Simulation summary

4H-silicon carbide, vacant carbon site, 4H polytype, charge -1, spin 1/2, on the quasi-cubic site of C, about Cs symmetry, nucleus: C with 4 Si at 1.87 to 1.93 Å, 1.93 Å from the atom with the most spin, mean of 2 alike by DD-PBE0 on HSE06 geometries => isotropic ¹³C hyperfine coupling constant 39.1 MHz, dipolar ¹³C hyperfine coupling constant T (A∥ = a_iso + 2T) 4.94 MHz, spin-up minus spin-down electron count in the atom's Voronoi cell 0.057 electrons